r²SCAN predicts that interstitial silicon (Siᵢ) diffusion in cubic titanium(IV) carbide in Fm3̄m has a QTAIM charge of Si in the ground-state configuration of 2.58 e, a magnetic moment of Si in the lowest-energy state of 0.0 μ_B, a relaxation volume in the lowest-energy state of 17.8 Å^3, a shortest Si-C distance in the lowest-energy state of 1.83 Å and a shortest Si-Ti distance in the lowest-energy state of 2.25 Å.

optB88-vdW//r2SCAN+rVV10 predicts that dichlorobis(cyclopentadienyl)hafnium adsorbed on a full inhibitor layer of butanethiol (bound by BuSH → C4H9* + S* + ½ H2; 2.7 per nm²) on clean W(110) surface (simulation cell cross-section 1.48 nm²) (remark: not checked against measurements) has a non-dissociative adsorption energy (negative if bound) of -1.04 eV.

transition-state theory on ωB97M-V//r2SCAN+rVV10 gives the reaction Hf(NEtMe)4 → HfC12H32N4(H)* (in which the surface's O-H bond parts, with what it took from the surface in brackets; Hf(NEtMe)4 = tetrakis(ethylmethylamido)hafnium) at a full inhibitor layer of aniline (bound by aniline + OH* → C6H6N* + H2O; 4.2 per nm²), less one molecule per cell, on a-HfO₂ (6.7 OH/nm²) (1.19 nm² surface unit cell, gas-phase pressure of 10 Pa) (remark: not checked against measurements; crowded by its periodic images; one patch of a glass that a learned potential made; with estimated vibrations) an Arrhenius activation energy for reaction from the adsorbed state (250 °C) of 0.18 eV, a log10 of the first-order rate constant for reaction of the adsorbed species, in s⁻¹, at 250 °C of 9.3 and a log10 of forward reaction events per site per second at 250 °C, disregarding the reverse reaction of 3.1.

LAK on r2SCAN geometries gives an O atom (bonded to 2 Ga and 1 Zn at 1.83 to 1.99 Å) (the higher in coupling of 2 such) in a-GaZnO (Ga:Zn = 2:1) (quenched structure 1, no defects) (remark: such values missed their lab check; a learned potential made the glass; the sign means little, as η is near 1) a ¹⁷O quadrupole coupling constant (C_Q) of -4.30 MHz.

B2GP-PLYP-D3(BJ)//ωB97X-D3(BJ) predicts that the gas-phase dissociation Ti(CF3)(OMe)3 → Ti(OMe)3 + CF3 (remark: not checked against measurements) has a bond dissociation energy at 0 K of 2.70 eV.

r2SCAN + Landauer transport predicts that interstitial carbon at an asymmetric 70° grain boundary in hexagonal close-packed ruthenium, boundary planes (10 6̄ 4̄ 1)/(8 6̄ 2̄ 9̄) (MLFF-screened site, rank 39 out of 94 counting from the most stable, areal solute concentration 0.99 atoms/nm²) (remark: this method missed its lab check on pure metals' clean boundaries) has a solute contribution to the specific grain boundary resistance of 0.055 fΩ m², a RA product of 0.814 fΩ m², an average electron reflection coefficient, incident from the (10 6̄ 4̄ 1) grain of 53.4 %, an average electron reflection coefficient, incident from the (8 6̄ 2̄ 9̄) grain of 59.0 % and an area-normalised Landauer conductance, G/A of 0.6906 ×10¹⁵ S/m².

harmonic transition-state theory on r2SCAN+rVV10//rev-vdW-DF2 predicts that SiHF₂(ads) → SiF₂(ads) + H(ads) on NiSi(010) (Ni/Si termination, b < a < c) (remark: the same calculation in rev-vdW-DF2 missed its lab check on barriers) has a 200 °C forward rate constant, log10(k/s⁻¹) of 11.0, a 300 °C forward rate constant, log10(k/s⁻¹) of 11.4, a 400 °C forward rate constant, log10(k/s⁻¹) of 11.7 and a log10 kb (s⁻¹ per site, unit coverages) at 300 °C of 6.6.

r2SCAN+rVV10 on rescaled rev-vdW-DF2 geometries gives substitutional As at the Mo site 2.4 Å below the Si-terminated (101̄1) surface of hexagonal MoSi₂ (remark: the same calculation in rev-vdW-DF2 missed its lab check on pure metals; metastable, as a structure with a displaced host atom lies over 1 eV lower) a ΔE for host + AsH₃(g) → host with As in place of one Mo + 3/2 H₂(g) + Mo(s) of 3.71 eV and an E_seg (vs. equivalent site 4.6 Å deep, negative when this site is preferred) of -0.88 eV.

ωB97X-D3(BJ) gives gaseous Zn(NEtMe)2⁺ (doublet, cation of: bis(ethylmethylamido)zinc) a Hirshfeld atomic charge of Zn of 0.59 e, a least positive Hirshfeld charge on one ethylmethylamido ligand of -0.03 e, a most positive Hirshfeld charge on one ethylmethylamido ligand of 0.44 e, a Hirshfeld ρs(Zn) of 0.00, a lowest Hirshfeld spin population on one ethylmethylamido ligand of 0.12 and a highest Hirshfeld spin population on one ethylmethylamido ligand of 0.88.

ωB97X-D3(BJ) gives gaseous B(OiPr)⁺ (doublet, cation of: isopropoxoboron) a Hirshfeld atomic charge of B of 0.62 e, a q_Hirshfeld(OiPr) of 0.38 e, a Hirshfeld ρs(B) of 0.99 and a Hirshfeld ρ_spin(OiPr) of 0.01.

LAK with a full core hole on r2SCAN geometries predicts that an O atom (of a hydroxyl; neighbours Ga at 2.11 Å (which has 5 O), Zn at 2.11 Å (6 O), In at 2.19 Å (5 O); H at 0.969 Å; 0.97 Å from the defect) at interstitial H (charge +1; as a hydroxyl; nearest metals Ga at 2.6 Å, In at 2.6 Å, Zn at 2.6 Å, Zn at 2.9 Å and Ga at 3.2 Å) in glassy InGaZnO₄ (remark: such values missed their lab check; a learned potential made the glass; includes a lasting rearrangement of the glass) has an E_onset(with defect) − E_onset(without defect) for the same atom's O K-edge absorption of 1.83 eV and an O K-edge absorption centroid shift relative to the same atom without the defect of 0.77 eV.

r2SCAN-D4//rev-vdW-DF2 predicts that the sublimation 2 In(C4H7)3(s) → In2C24H42(g) (C4H7 has SMILES C=C([CH2-])C) (chain structure, space group P21/c, 4 formula units per primitive cell) (remark: the same calculation in rev-vdW-DF2 missed its lab check on differences between like compounds) has an energy of sublimation in the static-lattice approximation of 187.6 kJ/mol and an enthalpy of sublimation at 298 K, estimated as the static sublimation energy minus 2RT of 182.7 kJ/mol.

HSE06 predicts that a copper interstitial defect in monoclinic diarsenic triselenide in C2/m (remark: a lower state may be missing; this method missed its lab check) has a most positive stable charge state of 1 e and a lowest stable charge state of -1 e.

r2SCAN + Landauer transport predicts that S substituting for Ti at the (131) twin boundary in C54 TiSi₂ (2.74 solute atoms per square nanometre, a-axis shortest, c-axis longest) (remark: this method missed its lab check on pure metals' clean boundaries; the solute changed the boundary's structure; may not be converged) has a solute contribution to the specific grain boundary resistance of 0.17 fΩ m², a RA product of 2.11 fΩ m², an electron reflection coefficient R (mean) of 56.8 % and an area-normalised Landauer conductance, G/A of 0.2693 ×10¹⁵ S/m².

r²SCAN gives As occupying an interfacial Si site in the coincidence-matched Si-terminated CoSi₂(111)/Ru(0001) heterostructure (substituting on the most open Si site, one solute atom per 0.86 nm², matched at 7:13 surface cells, rotated by 5.2°, Ru strained by 2% and 2%) (remark: not checked against measurements; an idealized interface, with no sites tried inside the Ru) an E_seg vs. substitutional solute in bulk CoSi₂ (E_seg < 0: segregation favored) of -0.01 eV.

PBE0-D3(BJ)//ωB97X-D3(BJ) predicts that gaseous TiBr⁺ (triplet, cation of: titanium monobromide) (remark: the singlet is spin-contaminated, so the true gap is probably about twice this) has a singlet–triplet electronic energy gap (ES − ET) of 0.40 eV.

r²SCAN predicts that As on Ga's site next to O on As's site in zinc-blende GaAs in F-43m (in its lowest form at each charge) has a relaxation volume for q = -1, EF at the VBM of -13.7 Å^3, a relaxation volume of the defect with charge -1, electron chemical potential at the CBM of -31.5 Å^3, a (dE_f/dε_∥)_min over orientations, (001) biaxial strain, tension positive, q = -1, EF = E_VBM of 15 meV/%, a max. slope of formation energy vs. (001) biaxial tensile strain across orientational variants of the defect, q = -1, EF = VBM of 184 meV/%, a strain derivative of the defect formation energy for uniaxial stress along [110] (tensile strain positive), charge state -1, EF at the VBM, minimum over defect orientations of -18 meV/% and a formation energy change per unit tensile strain under [110] uniaxial stress, highest value over orientations, q = -1, EF at the valence band maximum of 141 meV/%.

r2SCAN on r2SCAN+rVV10 geometries gives one NO molecule in carbon-doped oxide (SiCOH) with one CH3 for every three Si (amorphous Si₃₀C₁₀O₅₅H₃₀ model) (deepest energy well in a single cell, centered 2.82 Å from the closest atom of the undisturbed matrix, with a closest contact of 2.70 Å between O and H) (remark: not checked against measurements; the glass is a bond-switching model; the search can miss sites where the gas takes an electron or reacts) a gas insertion energy E_ins (w.r.t. the free gas, negative for binding) of -0.11 eV.

r2SCAN+rVV10 with HSE06 band edges + a polaron self-interaction correction predicts that a gadolinium-on-germanium substitution in cristobalite-like germanium(IV) selenide in I4̄2d (remark: not converged with the cell's size; a charge may not be stable; such peaks were too low in GaN; this method missed its lab check on levels) has a peak photon energy emitted if electron capture by the 0 charge state is radiative of 1.27 eV.

ωB97M-V//PBE0-D3(BJ) predicts that the gas-phase reaction Ti(vinyl)(OMe)3 → Ti(OMe)3 + vinyl (remark: not checked against measurements) has a bond strength as the dissociation enthalpy at T = 298 K of 262.3 kJ/mol, a reaction Gibbs energy, ΔrG, at T = 298 K and p = 1 bar of 202 kJ/mol, a reaction Gibbs energy, ΔrG, at T = 500 K and p = 1 bar of 159 kJ/mol and a reaction Gibbs energy, ΔrG, at T = 700 K and p = 1 bar of 117 kJ/mol.

r2SCAN-D4/SMD//B3LYP-D4 with no outer waters gives the reaction [Fe(NH₃)₂(H₂O)₄]²⁺ + NH₃ ⇌ [Fe(NH₃)₃(H₂O)₃]²⁺ + H₂O in aqueous solution (remark: the same calculation in ωB97M-V/SMD missed its lab check; the method's mean absolute error on like measurements is 8.8 log units) a log₁₀ K_bind (25 °C) of 3.8.

ωB97M-V/SMD//B3LYP-D4 predicts that the first transition state in the aqueous cleavage of the Si-O bond of Si(OH)3-OB(OH)2 (a cluster model of borosilicate glass) by H3PO4 (3 further explicit waters, etchant at 1 mol/L, associative path; at this point: Si-O forms) has a WBI of the Si–O bond to the leaving group of 0.63, an IAO atomic charge at the Si centre of 1.92 e, a charge of the departing O atom in the intrinsic atomic orbital basis of -0.88 e and a forming-bond Si–O Wiberg index of 0.22.

r²SCAN predicts that an O atom (neighbours Ga at 1.89 Å (which has 5 O), Zn at 2.04 Å (4 O), Ga at 2.08 Å (5 O), In at 2.25 Å (5 O); H at 2.21 Å; 2.21 Å from the defect) at interstitial H (charge 0; as H on metal; nearest metals Zn at 1.8 Å, Zn at 2.1 Å, Ga at 2.4 Å, Zn at 2.4 Å and Zn at 2.9 Å) in amorphous multicomponent oxide with In, Ga and Zn cations in a mole ratio of 1:1:4 (remark: a learned potential made the glass; this form is never the stable one in HSE06) has an integrated s spin density within the atom's PAW sphere of 0.004 electrons and a np↑ − np↓ within the atomic PAW sphere of 0.093 electrons.

r2SCAN on r2SCAN+rVV10 geometries predicts that a freestanding (100) film of orthorhombic TiO₂ (brookite, space group Pbca) with a thickness of 6 cation layers (indexing cell 9.2 Å × 5.4 Å × 5.1 Å, HF uptake of 1 per 28 Å² per side) (remark: not checked against measurements; sensitive to the arrangement of H) has an abs(E_vac(top face) − E_vac(bottom face)) of 0.00 eV.